Computed values

YSc2Sb3 (I4/mmm) was studied in SevenNet-0 (machine-learned potential), where its E_f equals -1.0 eV/atom.

Within PET-OMat-S (machine-learned potential), Sr2GaSiN (P21/m) is found to have an E_f of -0.6 eV/atom.

HfTa₅W₆ (#71) was studied in DFT (PBEsol), where its E_f equals 0.0 eV/atom.

MgHgZn2TeSe3 (P1) was studied in hybrid DFT (HSE06), where its E_f equals -0.8 eV/atom.

neodymium phosphide (#225) was studied in DFT (r2SCAN), where its E_f equals -1.8 eV/atom.

Zr3MoW (Cmcm) was studied in SOGGA (remark: doubtful: it includes the strain energy of another functional's geometry), where its E_f equals 0.1 eV/atom.

Within PET-MAD-S 1.6 (machine-learned potential), LaRhSn3 (I4mm) is found to have an E_f of -0.7 eV/atom.

Within rev-vdW-DF2, an ultrathin sheet of SSeTa (#160) (1 layer) is found to have an E_f of -0.9 eV/atom.